Simulation summary

cubic As₃B₄N (P-43m) was studied in rev-vdW-DF2, where its alloy formation enthalpy from the F-43m parent compounds BN and BAs equals 447.0 meV per atom.